DFT results

transition-state theory on optB88-vdW//r2SCAN+rVV10 run on clean Mo(110) surface, MoCl5 adsorbed on a full inhibitor layer of (dimethylamino)trimethylsilane (bound by SiMe3(NMe2) → SiC5H14N* + ½ H2; 2.0 per nm²), less one molecule per cell,, at a gas pressure of 10 Pa, in a 1.54 nm² simulation cell (remark: not checked against measurements; with estimated vibrations) finished: log10 of the equilibrium fractional coverage by the intact molecule, ignoring reactions (400 °C) = 0.0
PBE0-D3(BJ)/SMD//B3LYP-D4 with no outer waters run on aqueous conversion of [Ga(C2HO4)(H2O)5]²⁺ (octahedral, singlet, ligand bound by 1 carboxyl O, protonated at carboxyl O) to [Ga(C2HO4)(H2O)4]²⁺ (octahedral, singlet, ligand bound by 2 carboxyl O, protonated at carboxyl O), balanced by liquid water; ligand, in any protonation state: oxalate (remark: not checked against measurements) finished: standard Gibbs energy change at 25 °C = 1.1 kJ/mol
transition-state theory on HSE06-D3(BJ)//r2SCAN+rVV10 run on Cu2O(100) with a bridging OH density of 5.6 nm⁻², as a model of the native oxide on Cu, reaction [C4H9S]* + Ru(EtCp)2 → EtCp* + [C4H9S]Ru(EtCp) (Ru(EtCp)2 = bis(ethylcyclopentadienyl)ruthenium) at a full inhibitor layer of butanethiol (bound by BuSH + OH* → C4H9S* + H2O; 5.6 per nm²), less one molecule per cell,, at a gas pressure of 10 Pa, in a 1.43 nm² simulation cell (remark: not checked against measurements; a structure isn't fully relaxed; a surface atom is drawn up, over an unknown barrier; from a constrained structure, not a true saddle; with estimated vibrations) finished: Arrhenius activation energy of the reaction from the adsorbed state (250 °C) = 5.04 eV, log10 of the rate constant of the reaction from the adsorbed state in s⁻¹ (250 °C) = -34.5, log10 of the reaction probability per collision (250 °C) = -47.4
r2SCAN with semicore states run on amorphous Ga-Zn mixed oxide with a molar Ga-to-Zn ratio of 5:1, O atom (bonded to 2 Ga and 2 Zn at 1.85 to 2.38 Å), quenched, defect-free, sample ID 2 (remark: such values missed their lab check; a learned potential made the glass) finished: quadrupole coupling C_Q of ¹⁷O = -4.62 MHz
r2SCAN+rVV10 run on monoclinic Hf0.5Zr0.5O2, space group P21/c, with Ge substituted on 6.25% of the cation sublattice, epitaxially strained to the (001) plane of the polar phase at -2% biaxial strain, in its own lowest-energy orientation, single Hf15Zr15Ge2O64 SQS (remark: not checked against measurements) finished: mean static permittivity (at fixed strain) = 18.0, static permittivity normal to the film (at fixed strain, with its long axis along the film's normal and its twofold axis in the film's plane) = 15.4, mean optical permittivity = 4.74, lowest principal static permittivity (at fixed strain) = 15.1, middle principal static permittivity (at fixed strain) = 19.2, highest principal static permittivity (at fixed strain) = 19.8
scalar-relativistic CCSD(T) run on an isolated pair of neutral Ar and Ta atoms, lowest electronic state found, head-on collision, by centre-of-mass energy (remark: not checked against measurements) finished: distance of closest approach (at 300 eV) = 0.834 Å, distance of closest approach (at 1000 eV) = 0.595 Å
r2SCAN run on polar orthorhombic (Pca21) HfO2 with Sr on 3.12% of the cation sites and compensating vacancies on 1.56% of the O sites, (111) film with εxx = εyy = +3% in the film plane, one Hf31SrO63 SQS supercell, homogeneous reversal, former spacer layers carrying the polarization afterwards and former polar layers acting as spacers (remark: not checked against measurements) finished: switching barrier = 28.9 meV per formula unit, energy of the reversed state relative to the start, with the dopants left in place = 7.7 meV per formula unit, spontaneous polarization (half the charge switched along c) = 37.6 μC/cm²
B2GP-PLYP-D3(BJ)//ωB97X-D3(BJ) run on gas-phase dissociative ionization e⁻ + WPhF5 → WF5 + Ph⁺ + 2 e⁻ (remark: not checked against measurements) finished: thermochemical threshold energy at 0 K = 10.84 eV
rev-vdW-DF2 on r2SCAN+rVV10 geometries run on single Cd atom on unsupported graphene with a six-carbon pore, one hexagon in size, whose 6 pore-edge atoms are substituted by N (remark: the same calculation in r2SCAN+rVV10 missed its lab check) finished: binding energy (at its deepest site, against the free atom, positive if bound) = 1.43 eV, energy relative to an adatom on the pristine sheet (at its deepest site) = -1.29 eV
rev-vdW-DF2 run on CN adsorbed on PtSi(011) with Si termination (axes b < a < c), simulation cell of 1.58 nm² in the surface plane (remark: the surface itself rearranges; at best metastable in rev-vdW-DF2; a forced packing, past saturation) finished: work function (10.8 per nm²) = 8.62 eV, mean Bader charge per adsorbate (10.8 per nm²) = -0.64 e
ωB97M-V//ωB97X-D3(BJ) run on separation of gas-phase Y(OH) into neutral Y and OH fragments (remark: not checked against measurements; an atom's spin-orbit lowering may be too small) finished: bond dissociation energy at 0 K = 5.58 eV
B2GP-PLYP-D3(BJ)//ωB97X-D3(BJ) run on reaction AlCl3(CO)(g) + e⁻ → AlCl2(CO)⁺(g) + Cl⁻(g) + e⁻ (remark: not checked against measurements) finished: thermochemical threshold energy at 0 K = 8.52 eV
harmonic transition-state theory on optB88-vdW//rev-vdW-DF2 run on the reaction SiHF* → SiH* + F* on Si-terminated C54-TiSi2(111) precovered with 17.6 Si per nm², 1.36 nm² cell (remark: the same calculation in rev-vdW-DF2 missed its lab check on clean surfaces' barriers; the surface itself rearranges; the layer rearranges into a lower form than its reference; an adsorbed state may be short-lived; the layer has a lower arrangement that the search missed; the search may have missed a lower arrangement of the layer) finished: log10 of the backward rate constant in s⁻¹ (300 °C, per site at unit coverages) = 4.6
transition-state theory on optB88-vdW//r2SCAN+rVV10 run on clean Pt(111) surface, reaction [C2H3O2]* + MoCl5 → Cl* + [C2H3O2]MoCl4* at a full inhibitor layer of acetic acid (bound by AcOH → C2H3O2* + ½ H2; 7.2 per nm²), at a gas pressure of 10 Pa, in a 1.67 nm² simulation cell (remark: not checked against measurements; an unconfirmed saddle; each molecule is taken to wait as the bound ion; with estimated vibrations) finished: log10 of the reaction probability per collision (400 °C) = -15.9
rev-vdW-DF2 run on (110)-oriented silicon with hydrogen surface termination outside the reaction site, band of the torsion of SiH bonded to Si (mixed with the wag of H bonded to two Si; one mode per cell) at the reacting site after the step Si2H5* → SiH* + SiH4(g) (at two bonded surface atoms (Si-Si2H5 and Si-H)), lateral cell size 1.3 nm² (remark: not checked against measurements; the product may have lower forms; less sure, as it couples to atoms that were held) finished: infrared intensity (per cell, field normal to the surface) = 0.0 km/mol
r2SCAN run on GaN (P63mc), Bi on N's site at the I1 stacking fault on (0001), charge 0 finished: Bader charge of Bi (on the site nearest the fault plane) = -0.74 e, distance from Bi to its nearest atom (on the site nearest the fault plane) = 2.41 Å, Bader charge of Bi (far from the fault) = -0.75 e, distance from Bi to its nearest atom (far from the fault) = 2.411 Å, relaxation volume (far from the fault) = 26.7 Å³
r2SCAN run on wurtzite AlN, Zr(Al)–O(N) center, Cs-symmetric defect, net charge 0 (remark: the ground state's spin is unsure) finished: mean distance from O to 2 Al neighbours (for the defect's O) = 1.816 Å, net spin moment = 2 μB
r2SCAN+rVV10//rev-vdW-DF2 run on adsorbed N(CH3)2 on Rh(111) with preadsorbed N at 6.0 atoms/nm², simulation cell of 1.01 nm² in the surface plane (remark: the same calculation in rev-vdW-DF2 missed its lab check on clean surfaces; the layer has a lower arrangement that the search missed; the slab's lower magnetic state isn't used) finished: formation energy (against CH4(g), NH3(g) and H2(g)) = 1.70 eV, change in adsorption energy from the clean surface (positive if weaker) = 0.52 eV
PW6B95-D3(BJ)//ωB97X-D3(BJ) run on pre-reaction complex of the gas-phase oxidative addition CuCl + CH3CH2I → Cu(C2H5)ClI, spin singlet (remark: not checked against measurements) finished: enthalpy at 298 K relative to the separated reactants = -117.7 kJ/mol
r2SCAN with semicore states run on a-InGaZnO4 at a low density of 5.53 g/cm³, In atom (bonded to 5 O at 2.03 to 2.26 Å), quenched, defect-free, sample ID 7 (remark: such values missed their lab check, which had only other elements; a learned potential made the glass) finished: quadrupole coupling C_Q of ¹¹⁵In = -384 MHz
PBEsol ΔSCF on r2SCAN+rVV10 geometries run on hydroxylated α-Al2O3(0001), with 15.3 bridging OH per nm², Al atom (in C3H7AlO; bonded to O, and to 3 O of the surface) of the adsorbed product of the step O-H* + O-AlMe(OiPr)* → (O)2Al(OiPr)* + CH4 (earlier: AlMe2(OiPr) monomer binds at O-H and loses Me as CH4), coverage 0.73 per nm² (remark: its lab check passed, but had no case like this; its calibration, in a metal, may not carry over; the product may have lower forms) finished: core-level Al 2p3/2 binding energy (from the vacuum level of the adsorbate-free surface, calibrated to one measured line) = 77.49 eV
r2SCAN+rVV10 run on hydroxylated (-111) face of monoclinic-phase HfO2 with singly coordinated OH at 2.3 nm⁻² and bridging OH at 2.3 nm⁻², band of the bend of OH bonded to two Hf (the 2nd highest in wavenumber of 5 such; 2 modes per cell) at the reacting site after the step (O)2HfCl2* + H2O → (O)2HfCl(OH)* + HCl (earlier: HfCl4 binds at O-H and loses Cl as HCl, then the grafted group loses Cl as HCl to another O-H), lateral cell size 1.3 nm² (remark: not checked against measurements; the product may have lower forms) finished: infrared intensity (per cell, field normal to the surface) = 65 km/mol
harmonic transition-state theory on optB88-vdW//rev-vdW-DF2 run on bond-breaking step that turns adsorbed CH3CH2CH2CH into adsorbed CH3CH2CH2C plus hydrogen adatom on Al/Sc-terminated Al3Sc(111) (remark: the same calculation in rev-vdW-DF2 missed its lab check on barriers) finished: log10 of the forward rate constant in s⁻¹ (200 °C) = 1.8, log10 of the forward rate constant in s⁻¹ (300 °C) = 3.8, log10 of the forward rate constant in s⁻¹ (400 °C) = 5.2, log10 of the backward rate constant in s⁻¹ (300 °C, per site at unit coverages) = 6.7
HSE06 ΔSCF on r2SCAN+rVV10 geometries run on Si0.5Ge0.5(100)-(2×1), with one H on each dimer atom, surface Si atom (bonded to H, Ge and Si, and to C of the adsorbate; 0.1 Å below the adsorbate-free surface's top heavy atom) beside reacted InMe3 (split into CH3In (on Ge) and 2 × CH3 (on Si)), coverage 0.82 per nm² (remark: its lab check passed, but had no case like this; one random arrangement of the alloy; other products may be lower) finished: core-level Si 2p3/2 binding energy (from the vacuum level of the adsorbate-free surface, calibrated to one measured line) = 104.32 eV, core-level Si 2p3/2 binding-energy shift (relative to the substrate's own line) = 0.31 eV